Simulation summary

Task: estimate the DFT-r2SCAN result for Ba3Sr3ZnIn2 [P-62m].
Answer: states at the Fermi level 0.90 per eV per atom

Q: What does DFT-r2SCAN give for AuCa2Sn2Zn [P-6m2, hexagonal]?
A: The states at the Fermi level is 0.49 per eV per atom.

Q: What does DFT-r2SCAN give for Ga5Sr5Zn2 [C2/m, monoclinic]?
A: The states at the Fermi level is 0.62 per eV per atom.

Task: estimate the DFT-r2SCAN result for Nb6WSn [Pm-3].
Answer: states at the Fermi level 0.59 per eV per atom

Task: estimate the DFT-r2SCAN result for P6TiY5 [C2/m, monoclinic].
Answer: states at the Fermi level 0.22 per eV per atom

Task: estimate the DFT-r2SCAN result for Ba2CaSr9 [P4/mmm, tetragonal].
Answer: states at the Fermi level 0.84 per eV per atom

Q: What does DFT-r2SCAN give for LaMo6S4Se4 [P1, triclinic]?
A: The states at the Fermi level is 0.52 per eV per atom.

Task: estimate the DFT-r2SCAN result for NiPtRhZn [I-4m2, tetragonal].
Answer: states at the Fermi level 0.48 per eV per atom

Task: estimate the DFT-r2SCAN result for stannite CdCu2Se4Sn [I-42m, tetragonal].
Answer: states at the Fermi level 0.004 per eV per atom

Q: What does DFT-r2SCAN give for Ba2Cu2In [Cmmm, orthorhombic]?
A: The states at the Fermi level is 0.62 per eV per atom.

Task: estimate the DFT-r2SCAN result for Y4Mn7Ge6 [Im-3m].
Answer: states at the Fermi level 0.52 per eV per atom

Task: estimate the DFT-r2SCAN result for MnPd6In3 [P21/m].
Answer: states at the Fermi level 0.31 per eV per atom

Q: What does DFT-r2SCAN give for Al2Cu5Fe [P4/mmm, tetragonal]?
A: The states at the Fermi level is 0.34 per eV per atom.

Q: What does DFT-r2SCAN give for Al2Pt3 [P-3m1, trigonal]?
A: The states at the Fermi level is 0.60 per eV per atom.

Q: What does DFT-r2SCAN give for InRh6Zn5 [Immm, orthorhombic]?
A: The states at the Fermi level is 0.42 per eV per atom.

Task: estimate the DFT-r2SCAN result for Ir5Nb4Ti [P4/mmm, tetragonal].
Answer: states at the Fermi level 0.70 per eV per atom

Q: What does DFT-r2SCAN give for Mg4Sc [I4/mmm, tetragonal]?
A: The states at the Fermi level is 0.50 per eV per atom.

Q: What does DFT-r2SCAN give for MnPtRuZn [F-43m, cubic]?
A: The states at the Fermi level is 0.59 per eV per atom.

Q: What does DFT-r2SCAN give for Au6ZnSn [C2/m]?
A: The states at the Fermi level is 0.36 per eV per atom.

Q: What does DFT-r2SCAN give for CGaSc2Zr [P4/mmm, tetragonal]?
A: The states at the Fermi level is 0.37 per eV per atom.

Task: estimate the DFT-r2SCAN result for RhSi4 [P3121].
Answer: states at the Fermi level 0.30 per eV per atom

Q: What does DFT-r2SCAN give for Ga5La2Zn3 [Ibam, orthorhombic]?
A: The states at the Fermi level is 0.24 per eV per atom.

Task: estimate the DFT-r2SCAN result for Ru3Sc4Sn [R-3m, rhombohedral].
Answer: states at the Fermi level 0.44 per eV per atom

Q: What does DFT-r2SCAN give for CuNbNi6 [P-6m2, hexagonal]?
A: The states at the Fermi level is 0.64 per eV per atom.

Task: estimate the DFT-r2SCAN result for AgGe4La2Zn3 [P-4m2, tetragonal].
Answer: states at the Fermi level 0.16 per eV per atom

Task: estimate the DFT-r2SCAN result for GaHfMgZn [Pmmm, orthorhombic].
Answer: states at the Fermi level 0.30 per eV per atom

Task: estimate the DFT-r2SCAN result for YSc2Zn2 [P4/mbm].
Answer: states at the Fermi level 0.65 per eV per atom

Q: What does DFT-r2SCAN give for As3Sc8SeTe4 [R-3m, rhombohedral]?
A: The states at the Fermi level is 0.45 per eV per atom.

Q: What does DFT-r2SCAN give for Bi3MgPd12 [P4/mmm, tetragonal]?
A: The states at the Fermi level is 0.25 per eV per atom.

Task: estimate the DFT-r2SCAN result for Ga2PdY2 [P4/mbm, tetragonal].
Answer: states at the Fermi level 0.58 per eV per atom

Q: What does DFT-r2SCAN give for La3Rh4Sn13 [Pm-3n]?
A: The states at the Fermi level is 0.30 per eV per atom.

Q: What does DFT-r2SCAN give for Rh3TaTi2 [P4/mmm, tetragonal]?
A: The states at the Fermi level is 1.01 per eV per atom.